DFT results

Within optB88-vdW//rev-vdW-DF2, the reaction MoF5* + BH2* → MoF4* + BH2F* on Mo(110) (remark: the same calculation in rev-vdW-DF2 missed its lab check; the saddle is only one stage's, and another may be higher; DFT didn't follow the whole path) is found to have an activation energy relative to the separately adsorbed reactants of 0.78 eV.
Within r2SCAN ΔSCF, a Zn atom (neighbours O at 1.91, 1.94 and 2.01 Å; H at 1.68 Å; nearest metal Zn at 2.91 Å; 1.68 Å from the defect) at interstitial H (charge -1; as H on metal; nearest metals Zn at 1.7 Å, In at 2.0 Å, In at 2.8 Å, In at 3.0 Å and Zn at 3.1 Å) in In-Ga-Zn oxide (amorphous, 5:1:6 metal atomic ratio) (remark: not checked against measurements; a learned potential made the glass; usually not the lowest form at this charge; without the cell's charged background, about 0.2 eV higher per unit of positive charge) is found to have a Zn 2p chemical shift in binding energy, referenced to the average of all Zn sites in the defect-free film of -0.05 eV.
Within PBEsol on r2SCAN+rVV10 geometries, a bulk Hf₀.₅Zr₀.₅O₂ crystal with the polar Pca2_1 structure (ordered alloy, at -2% biaxial strain in its (001) plane) (remark: not checked against measurements) is found to have an optical permittivity normal to (001) of 5.24.
Within ωB97M-V without VV10//ωB97X-D3(BJ), gaseous LiBr (name: lithium bromide) (remark: not checked against measurements) is found to have an orientationally averaged static electronic polarizability of 5.43 Å3.